TlBiFe4O9 (Pmc21); DFT (r2SCAN); computed VBM–CBM gap: 0.7 eV
Cu3(SeO3)2F2 (C2/m); r2SCAN+U+rVV10; cell volume per atom: 13 A^3/atom
Zr4Sb2O13 (C2/c); DFT (r2SCAN); magnetization M: 0.0 μB/atom
Co3Ni (Pmmn), double counting: fixed, bands: r2scan, kelvin: 600; r2SCAN+DMFT at 600 K with a fixed double counting; magnetic-ion character at the poorer band edge in DMFT, set to 0 if gapless or if a wide band determines the gap: 0.00 %; site-averaged persistent magnetic moment μ_Co in DMFT: 0.72 μ_B
(01-18) BaY2MnHPO2F2 surface (R3m); DFT (r2SCAN); surface energy γ: 0.8 J m⁻²
FrAcPo2 (R-3m); r2SCAN+rVV10; G: 13 GPa; Young's modulus (Y): 33 GPa
Ca2TiSe4 (P1); DFT (r2SCAN); magnetization M: 0.0 μB/atom
Cu3VS3 (Cm); r2SCAN+rVV10; magnetization M: 0.0 μB/atom
Ca4AuSb3 (C2/m); DFT (r2SCAN); heat of formation: -1.1 eV per atom
Sr3ZrSe5 (C2/m); r2SCAN+rVV10; heat of formation: -2.1 eV per atom
Mo5Si2 (P2); DFT (r2SCAN); heat of formation: -0.3 eV per atom
InAlSe2S (P3m1); r2SCAN+rVV10; magnetization M: 0.0 μB/atom
Sc4Mg3Ag3 (P4/mmm); DFT (r2SCAN); heat of formation: -0.2 eV per atom
InS2 (C2/m), nonmagnetic calculation; r2SCAN+rVV10; cell volume per atom: 23 A^3/atom
YGeO3 (P-1); DFT (r2SCAN); crystal density: 4.96 g/cc; E_compound − E_competing phases: 43 meV per atom; energy of cohesion: 6.10 eV per atom
Zn2Ga3MoO8 (P2221); DFT (r2SCAN); crystal density: 6.31 g/cc; energy of cohesion: 4.78 eV per atom
trirutile MgSb2O6; DFT (r2SCAN); magnetization M: 0.0 μB/atom
LiInSnSe4 (I2_12_12_1); HSEsol; computed VBM–CBM gap: 1.9 eV
Cu2Mg3O5 (C2/m); r2SCAN+U; heat of formation: -2.1 eV per atom
Li2NiPt6Ga3 (I4/mmm), double counting: fixed, bands: r2scan, kelvin: 600; r2SCAN+DMFT at 600 K with a fixed double counting, paramagnetic; DMFT bandgap E_g in the PM phase: 0.0 eV; DMFT mass enhancement: 1.44; γ_DMFT per f.u.: 15.5 mJ/(mol K²); largest screened local moment along one axis from paramagnetic DMFT: 0.35 μ_B; maximum DMFT instantaneous local moment √⟨m_z²⟩: 1.00 μ_B
CuAl3O5 (P2_1/m); DFT (r2SCAN); crystal density: 4.29 g/cc; E_compound − E_competing phases: 29 meV per atom; energy of cohesion: 6.03 eV per atom
Cu2TaIr3S8 (I-42m); hybrid DFT (HSE06); heat of formation: -0.7 eV per atom
TiO2 (C2); r2SCAN, from the elastic constants; polycrystalline P-wave velocity V_P: 4.82 km/s; shear-wave speed in the polycrystal: 2.99 km/s; θ_D from the elastic constants C_ij: 384 K [measured: TiO2 (phase not stated): longitudinal speed of sound = 9.15 km/s (298 K), transverse speed of sound = 5.13 km/s (298 K); TiO2 (rutile, P42/mnm): Debye temperature = 781 K (from elastic constants, averaged acoustic velocities)]
InMoO3 (P21/c); DFT (r2SCAN); heat of formation: -1.8 eV per atom